Compound, Space group, Case, Method, Remark, Result
cubic Ir, Fm-3m, "titanium atoms randomly occupying iridium lattice sites, 2.9 per 100 lattice sites", r²SCAN on PBEsol geometries, -, estimated relative weight of Ir states in the Fermi-level PDOS 98 %; estimated relative weight of Ti states in the Fermi-level PDOS 2 %
cubic Cu, Fm-3m, "silver atoms randomly occupying copper lattice sites, 25.0 per 100 lattice sites", r²SCAN on PBEsol geometries, -, estimated relative weight of Cu states in the Fermi-level PDOS 78 %; estimated relative weight of Ag states in the Fermi-level PDOS 22 %
Al3Sc, Pm-3m, "randomly placed Ru atoms on Al sites, 2.9 per 100 lattice sites, or 4% of the Al sites", r²SCAN on PBEsol geometries, -, estimated relative weight of Sc states in the Fermi-level PDOS 58 %; estimated relative weight of Al states in the Fermi-level PDOS 24 %; estimated relative weight of Ru states in the Fermi-level PDOS 18 %
cubic Al3Zr, Pm-3m, "chemical (antisite) disorder, long-range order parameter 0.00, where 1 is ordered and 0 random", r²SCAN on PBEsol geometries, "the lattice partly rebuilt itself on relaxing; a cell changed shape, which a film might not allow", estimated relative weight of Zr states in the Fermi-level PDOS 73 %; estimated relative weight of Al states in the Fermi-level PDOS 27 %
NiAl, Pm-3m, "randomly placed Sn atoms on Al sites, 6.1 per 100 lattice sites, or 12% of the Al sites", r²SCAN on PBEsol geometries, -, estimated relative weight of Ni states in the Fermi-level PDOS 88 %; estimated relative weight of Al states in the Fermi-level PDOS 8 %; estimated relative weight of Sn states in the Fermi-level PDOS 4 %
hexagonal Ru, P6_3/mmc, "copper atoms randomly occupying ruthenium lattice sites, 6.2 per 100 lattice sites", r²SCAN on PBEsol geometries, -, estimated relative weight of Ru states in the Fermi-level PDOS 97 %; estimated relative weight of Cu states in the Fermi-level PDOS 3 %
Rh, Fm-3m, "randomly placed W atoms on Rh sites, 5.8 per 100 lattice sites", r²SCAN on PBEsol geometries, -, estimated relative weight of Rh states in the Fermi-level PDOS 97 %; estimated relative weight of W states in the Fermi-level PDOS 3 %
cubic CoSi2, Fm-3m, "argon atoms randomly occupying cobalt lattice sites, 5.8 per 100 lattice sites, or 17% of the Co sites", r²SCAN on PBEsol geometries, "the lattice partly rebuilt itself on relaxing; a cell changed shape, which a film might not allow", estimated relative weight of Co states in the Fermi-level PDOS 69 %; estimated relative weight of Si states in the Fermi-level PDOS 29 %; estimated relative weight of Ar states in the Fermi-level PDOS 2 %
cubic Mo, Im-3m, "fluorine atoms randomly occupying molybdenum lattice sites, 6.0 per 100 lattice sites", r²SCAN on PBEsol geometries, many defects may have changed form on relaxing, estimated relative weight of Mo states in the Fermi-level PDOS 99 %; estimated relative weight of F states in the Fermi-level PDOS 1 %
cubic ZrN, Fm-3m, "ruthenium atoms randomly occupying zirconium lattice sites, 12.0 per 100 lattice sites, or 24% of the Zr sites", r²SCAN on PBEsol geometries, -, estimated relative weight of Zr states in the Fermi-level PDOS 50 %; estimated relative weight of N states in the Fermi-level PDOS 15 %; estimated relative weight of Ru states in the Fermi-level PDOS 35 %
W, Im-3m, "randomly placed Sb atoms on W sites, 12.0 per 100 lattice sites", r²SCAN on PBEsol geometries, -, estimated relative weight of W states in the Fermi-level PDOS 96 %; estimated relative weight of Sb states in the Fermi-level PDOS 4 %
WC, P-6m2, "randomly placed Mo atoms on W sites, 11.8 per 100 lattice sites, or 24% of the W sites", r²SCAN on PBEsol geometries, -, estimated relative weight of W states in the Fermi-level PDOS 65 %; estimated relative weight of C states in the Fermi-level PDOS 12 %; estimated relative weight of Mo states in the Fermi-level PDOS 23 %
tetragonal CuAl2, I4/mcm, "hafnium atoms randomly occupying aluminum lattice sites, 2.9 per 100 lattice sites, or 4% of the Al sites", r²SCAN on PBEsol geometries, many defects may have changed form on relaxing, estimated relative weight of Cu states in the Fermi-level PDOS 49 %; estimated relative weight of Al states in the Fermi-level PDOS 38 %; estimated relative weight of Hf states in the Fermi-level PDOS 13 %